{"compound": "bare RuAl(110) surface", "system": "surface Ru atom (bonded to 6 Al and 4 Ru, and to F of the adsorbate; 0.1 Å above the adsorbate-free surface's top heavy atom) beside intact adsorbed CF3, surface coverage 1.00 nm⁻²", "method": "r²SCAN ΔSCF on r²SCAN+rVV10 geometries", "remark": "its lab check passed, but had no case like this; at best metastable, as a reacted form is lower", "binding energy offset of the ruthenium 3d5/2 photoemission peak from the substrate's own peak [eV]": -0.06, "Ru 3d5/2 CLS in the initial-state approximation, relative to the substrate peak [eV]": 0.08, "final-state contribution to the Ru 3d5/2 core-level shift relative to the substrate peak [eV]": -0.14}